Computed values

Mn2Fe5Co (space group I4/mmm), Al substituting for Co, 1 in 4 / r2SCAN meta-GGA / cell length a 5.845 Å / c lattice constant 5.782 Å / average distance from the dopant site to its 8 nearest neighbors 2.628 Å / change in cell volume per atom 0.468 %
Ni7Cu3 intermetallic (space group C2/m, #12) / DFT (PBEsol) / cell volume per atom 10.6 Å³/atom
O8 Pt1 S2 (space group C2/m, #12), neutral copper interstitial defect (Cu(i)), supercell of 33 atoms / revM11 / calculated largest gap near EF 8.141 eV / calculated highest occupied to lowest unoccupied eigenvalue gap 8.141 eV / total magnetic moment per cell 1 Bohr magnetons / maximum site-projected spin moment 0.671 Bohr magnetons
Ti2V3Mo2 intermetallic (space group C2/m, #12) / r2SCAN meta-GGA / cell volume per atom 14.8 Å³/atom
niobium selenide Nb5Se2 (space group I4/mmm, #139), two-dimensional structure, 2 monolayers / MS-B86bl / WF 3.92 eV
CaY3Ag4 intermetallic (space group P4/mmm, #123), neutral native yttrium interstitial (Y(i)), supercell of 32 atoms / HSE06 hybrid DFT / density of states N(E) averaged over approximately EF ± 0.4 eV 0.568 states/eV per atom
At2Br, sheet / r2SCAN+D4 / E_vac − E_CBM 4.81 eV
ZrRuFeSn intermetallic (space group F-43m, #216) / MACE-MPA-0 (machine-learned potential) / bulk modulus B 179 GPa
Zn8S3Te5 (space group Pm), neutral S vacancy (site 3 of 3), 32-atom cell / r2SCAN meta-GGA / average outward movement of the atoms coordinating the defect site -0.097 Å / maximum host-atom displacement 0.896 Å
Ba2Sr6Ca intermetallic (space group C2/m, #12), (100) facet, 12.5 Å thick film / r2SCAN+SOC / WF 2.47 eV
La4LuScO9 (space group Cm), P substituting for O (site 1 of 9), 1 in 18 / DFT (PBEsol) / substitution energy E_sub 5.23 eV
Ti2Ta2NbRu5 intermetallic (space group P4/mmm, #123), silver substitutional on ruthenium (Ag(Ru)) (13-fold site), 1-in-20 replacement / HSE06 hybrid DFT / density of states N(E) averaged over approximately EF ± 0.4 eV 0.299 states/eV per atom